DFT results

Q: What does r²SCAN+U give for FeO13Te6 [P-1]?
A: The mean Bader charge (Fe) is 1.55 e, the mean Bader charge (Te) is 2.42 e and the mean Bader charge (O) is -1.24 e.

Task: estimate the DFT (r2SCAN) result for BiCGeLa4 [Cmcm].
Answer: band centre from the Fermi level (filled shells, Ge 4p) -1.64 eV, electrons per atom (filled shells, C 2p) 3.0, band centre from the Fermi level (filled shells, C 2p) -2.13 eV, electrons per atom (filled shells, Bi 6s) 1.6, band centre from the Fermi level (filled shells, Bi 6s) -11.09 eV and electrons per atom (filled shells, Bi 6p) 3.8

Task: estimate the DFT (r2SCAN) result for HfMo3 [Immm].
Answer: mean Bader charge (Hf) 1.16 e and mean Bader charge (Mo) -0.39 e

Task: estimate the r²SCAN+rVV10 result for HoSb2Se6Tl3 [C2/m].
Answer: electron density of states mass 0.25 m_e, effective density of conduction states at 300 K 3.2e+18 per cm³, distance to the next conduction band 0.80 eV, hole mass 1.0 m_e, hole density of states mass 1.2 m_e and effective density of valence states at 300 K 3.3e+19 per cm³

Q: What does r²SCAN+rVV10 give for Bi2GeSe4 [R-3m]?
A: The formation energy is -0.4 eV per atom.

Q: What does DFT (r2SCAN) give for B2MgRh3 [P6/mmm]?
A: The formation energy is -0.5 eV per atom.

Task: estimate the r²SCAN+rVV10 result for Cs3ZnCl5 [I4/mcm].
Answer: mean Bader charge (Cs) 0.87 e, mean Bader charge (Zn) 1.15 e and mean Bader charge (Cl) -0.75 e

Q: What does DFT (r2SCAN) give for NiTaZn [P-62m]?
A: The formation energy is -0.2 eV per atom.